Simulation summary

formula & space group & system & functional & remark & result \\
\hline
orthorhombic Hf$_{0.5}$Zr$_{0.5}$O$_2$(100)/amorphous SiO$_2$ stack & - & Zr atom (bonded to 6 O at 2.03 to 2.29 Å and 1 H at 2.15 Å; bonded to the added H; 1.1 Å into the orthorhombic Hf0.5Zr0.5O2 from the interface) at interstitial H (charge -1; 0.4 Å into the amorphous SiO2 from the interface) in a stack & PBEsol ΔSCF on HSE06 geometries & atoms' shifts narrowly missed their lab check; one small model of the interface; the alloy is an ordered stand-in & core-level Zr 3d binding-energy shift (relative to the mean line inside the orthorhombic Hf0.5Zr0.5O2 without the defect) -0.22 eV; initial-state part of the Zr 3d shift (relative to the mean line inside the orthorhombic Hf0.5Zr0.5O2 without the defect) -0.32 eV; final-state relaxation contribution to the Zr 3d binding energy shift relative to the average for atoms inside pristine orthorhombic Hf$_{0.5}$Zr$_{0.5}$O$_2$ 0.10 eV \\
monoclinic zirconium dioxide & P2$_1$/c, No. 14 & O$_{\mathrm{i}}$–O$_{\mathrm{i}}$ pair, charge +2, atom: Zr with 8 O at 2.08 to 2.35 Å, 2.2 Å from the defect & PBEsol ΔSCF on r²SCAN geometries & such values missed their lab check, which had only other elements & Zr 3d XPS chemical shift relative to the defect-free host 0.56 eV \\
amorphous Al$_2$O$_3$ capped with amorphous ZrO$_2$ & - & Zr atom (bonded to 7 O at 2.06 to 2.45 Å; 2.1 Å from the defect's centre; 0.5 Å into the amorphous ZrO2 from the interface) at an O vacancy (charge +2; 0.6 Å into the amorphous ZrO2 from the interface) in a stack & PBEsol ΔSCF on HSE06 geometries & atoms' shifts narrowly missed their lab check; one small model of the interface; includes a wider rearrangement of the stack & Zr 3d binding energy shift relative to the average inside the defect-free amorphous ZrO$_2$ 1.11 eV; initial-state contribution to the Zr 3d core-level shift relative to the mean line position inside defect-free amorphous ZrO$_2$ 1.12 eV; final-state shift ΔE$_{FS}$(Zr 3d) vs. the mean line inside a-ZrO$_2$ without the defect -0.01 eV \\
TiN(111)–Hf$_{0.5}$Zr$_{0.5}$O$_2$–TiN(111) sandwich structure with Hf$_{0.5}$Zr$_{0.5}$O$_2$ in the orthorhombic phase & - & Zr atom (bonded to 4 O at 2.18 to 2.74 Å, 1 N at 2.19 Å and 1 Al at 3.12 Å; bonded to the added Al; 2.5 Å into the orthorhombic Hf0.5Zr0.5O2 from the electrode's outer plane that the polarization points towards) at Al on Ti's site (in the electrode's outer plane that the polarization points towards) in a stack & PBEsol ΔSCF on r²SCAN geometries & atoms' shifts narrowly missed their lab check; one small model of the interface; includes a wider rearrangement of the stack; atoms move off their sites; the stack's own moments are left out; without the defect, a final state screened by an electron from the metal, up to 1 eV under the poorly screened one; a final state screened by an electron from the metal, up to 1 eV under the poorly screened one & ΔE$_B$(Zr 3d) relative to the same atom in the defect-free system -0.23 eV; Zr 3d core-level shift in the initial-state approximation, with respect to the same atom in the absence of the defect -0.28 eV; final-state contribution to the Zr 3d core-level shift relative to the same atom without the defect 0.05 eV \\
layer of (001)-oriented m-ZrO$_2$ with an amorphous SiO$_2$ underlayer & - & Zr atom (bonded to 5 O at 1.88 to 2.22 Å; 1.3 Å into the monoclinic ZrO2 from the interface) in a stack & HSE06 ΔSCF & atoms' shifts narrowly missed their lab check; one small model of the interface & Zr 3d core-level shift (CLS) referenced to the mean binding energy within the m-ZrO$_2$ layer -0.11 eV \\
ordered Hf$_{0.5}$Zr$_{0.5}$O$_2$ & Pc, No. 7 & Mg$_{\mathrm{Hf}}$, polar orthorhombic phase, Hf and Zr in alternate (001) planes, charge -2, atom: Zr with 7 O at 1.98 to 2.28 Å, 3.6 Å from the defect & HSE06 ΔSCF on r²SCAN geometries & such values missed their lab check, which had only other elements & Zr 3d XPS chemical shift relative to the defect-free host -0.47 eV \\
α-quartz SiO2 & P3221 & Zr on Si's site next to interstitial Li, charge +1, atom: Zr with 4 O at 1.91 to 1.99 Å, part of the defect & HSE06 ΔSCF on r²SCAN geometries & such values missed their lab check, which had only other elements & Zr 3d core-level shift with respect to Zr_Si in the 0 charge state 1.31 eV \\
monoclinic hafnia & P2$_1$/c, No. 14 & V$_{\mathrm{O}}$–Zr$_{\mathrm{Hf}}$ pair, charge +2, on the O site with 3 Hf at 2.04 to 2.14 Å, atom: Zr with 6 O at 2.03 to 2.21 Å, part of the defect & HSE06 ΔSCF on r²SCAN geometries & such values missed their lab check, which had only other elements & Zr 3d core-level shift with respect to Zr_Hf in the 0 charge state 0.63 eV \\
amorphous ZrO$_2$ sandwiched between two Pt(111) electrodes & - & Zr atom (bonded to 6 O at 2.04 to 2.45 Å and 1 Pt at 2.81 Å; 2.8 Å into the amorphous ZrO2 from the electrode's outer plane) in a stack & LAK ΔSCF on r²SCAN geometries & atoms' shifts narrowly missed their lab check; one small model of the interface; the shift's zero is unsure by a few tenths of an eV & Zr 3d binding energy shift relative to the average in amorphous ZrO$_2$ at 3 to 5.5 Å from the metal -0.06 eV \\
amorphous ZrO$_2$ film with TiN(001) top and bottom electrodes and 5.2 × 10¹⁴ cm⁻² of extra oxygen & - & Zr atom (bonded to 7 O at 1.99 to 2.79 Å; bonded to the added O; 3.6 Å into the amorphous ZrO2 from the electrode's outer plane) at interstitial O (1.7 Å into the amorphous ZrO2 from the electrode's outer plane) in a stack & r²SCAN ΔSCF & atoms' shifts narrowly missed their lab check; one small model of the interface; includes a wider rearrangement of the stack; atoms move off their sites; without the defect, a final state screened by an electron from the metal, up to 1 eV under the poorly screened one & ΔE$_B$(Zr 3d) relative to the same atom in the defect-free system -0.26 eV \\
bixbyite indium(III) oxide & Ia$\bar{3}$, No. 206 & V$_{\mathrm{In}}$–Zr$_{\mathrm{In}}$ pair, charge -2, on the In site with 6 O at 2.18 Å and the In site with 6 O at 2.13 to 2.23 Å, atom: Zr with 6 O at 1.98 to 2.26 Å, part of the defect & r²SCAN ΔSCF & such values missed their lab check, which had only other elements & Zr 3d core-level shift with respect to Zr_In in the +1 charge state -1.34 eV; Zr 3d BE shift due to initial-state effects, relative to the Zr-on-In defect at q = +1 -1.37 eV; final-state screening term in ΔE$_B$(Zr 3d) relative to Zr_In(q = +1) 0.03 eV \\